{"compound": "Mn5Cr3Co4Ge4", "space_group": "P-43m, #215", "method": "PBEsol", "remark": "doubtful", "energy of formation [eV per atom]": -0.18}
{"compound": "CdHg2Zn2Te5", "space_group": "I-4m2, #119", "method": "PBEsol", "volume [Å³ per atom]": 31.7}
{"compound": "SrCa2TeO6", "space_group": "R-3, #148", "system": "neutral point defect Sr(Ca), 40-atom host supercell", "method": "r2SCAN", "mean outward shift of the defect site's first shell of neighbours [Å]": 0.086, "largest shift of a host atom [Å]": 0.170}
{"compound": "Y3AlSe2", "system": "(001) film, about 13 Å thick (on the ordered crystal's own axes), with Sc for the outermost Y", "method": "optPBE-vdW", "density of states within about 0.2 eV of the Fermi level [states/eV per atom]": 0.280}
{"compound": "titanium", "space_group": "C2/m, #12", "system": "point defect Sc(Ti) (site 1 of 2), substitution level 1/36", "method": "r2SCAN", "density of states within about 0.4 eV of the Fermi level [states/eV per atom]": 1.272}
{"compound": "TaMo8", "space_group": "I4/mmm, #139", "method": "SevenNet-0 (machine-learned potential)", "volume [Å³ per atom]": 16.2}
{"compound": "Pb2CdHgSn4Se8", "space_group": "P2/m", "method": "HSE06", "theoretical band gap [eV]": 0.00}
{"compound": "monoclinic zinc diarsenide", "system": "point defect Mn(Zn) (site 1 of 2), substitution level 1/8", "method": "r2SCAN", "substitution energy [eV]": 0.25}